Calculated properties

amorphous form of InGaZnO4, O atom (bonded to 1 In, 1 Ga and 1 Zn; 2.70 Å from the defect) at an O vacancy holding one H (charge +1; as H on metal; the missing O was bonded to 1 In, 2 Ga and 1 Zn; nearest metals Ga at 1.8 Å, Zn at 2.1 Å, In at 2.3 Å, Ga at 2.3 Å and Ga at 3.4 Å) / HSE06 on r²SCAN geometries (remark: such values missed their lab check; a learned potential made the glass; the sign means little, as η is near 1) / quadrupole coupling C_Q of ¹⁷O 4.31 MHz